We ran SevenNet-l3i5 (machine-learned potential) on neutral interstitial Zr (Zr_i) in HfZrTi2O8 (Pmm2) (vs. pure elements, 24 atoms/cell) and found that its formation energy is 2.08 eV.
We ran r2SCAN meta-GGA on neutral In on the Sb site (InSb) (site 4 of 4) in In3GaSb4 (R3m) (vs. pure elements, 32 atoms/cell) and found that its formation energy is 1.39 eV.
We ran GGA-PBE on a neutral Pt-site vacancy (VPt) in moncheite (PtTe2) (Pt-rich case, periodic cell with 27 atoms) and found that its formation energy is 1.95 eV.
We ran PET-OMat-S+D3(BJ) (machine-learned potential) on a neutral Zn-site vacancy (VZn) in MgZn3O4 (P-43m) (vs. pure elements, 32 atoms/cell) and found that its formation energy is 5.76 eV.
When a neutral P-on-In antisite in In2PAs (P-4m2) (32-atom cell, from the pure elements) is calculated with rSCAN (remark: doubtful: it includes the strain energy of another functional's geometry), the formation energy is 2.70 eV.
We ran MACE-MPA-0 (machine-learned potential) on a neutral Ge-site vacancy (VGe) (site 5 of 6) in Ge3Si (P3m1) (Si-rich case, periodic cell with 32 atoms) and found that its formation energy is 1.80 eV.
When neutral Sb on the As site (SbAs) in BiSbAs2O10 (P-1) (vs. pure elements, 28 atoms/cell) is calculated with DFT-LDA (remark: doubtful: it includes the strain energy of another functional's geometry), the formation energy is 0.34 eV.
We ran PBE+D3(BJ) on neutral interstitial Hf (Hf_i) in HfZrSnS6 (P3m1) (vs. pure elements, 36 atoms/cell) and found that its formation energy is -2.27 eV.
We ran DFT-LDA on a neutral H interstitial defect (H_i) in GeSi3 (P21/m) (Ge-rich case, periodic cell with 32 atoms) (remark: doubtful: it includes the strain energy of another functional's geometry) and found that its formation energy is 0.99 eV.
When a neutral Te interstitial in trigonal Te (P3121) (27-atom cell, from the pure elements) is calculated with PET-OMAD-S (machine-learned potential) (remark: doubtful: it includes the strain energy of another functional's geometry), the formation energy is 2.09 eV.
When a neutral Ta-site vacancy (VTa) in A15 Ta3Sn (Sn-rich case, periodic cell with 32 atoms) is calculated with DFT-LDA, the formation energy is 2.04 eV.
When a neutral Ag-site vacancy (VAg) (site 2 of 3) in AuAg5 (P-3m1) (Au-rich case, periodic cell with 24 atoms) is calculated with GGA-PBE (remark: doubtful: it includes the strain energy of another functional's geometry), the formation energy is 0.69 eV.